| compound | symmetry | method | CIELAB lightness L* | CIELAB red-green coordinate a* | colour coordinate b* | CIE 1976 a,b chroma |
|---|---|---|---|---|---|---|
| Sc2PtAs | Amm2, orthorhombic | r2SCAN meta-GGA | 74 | 0.00 | -5 | 5 |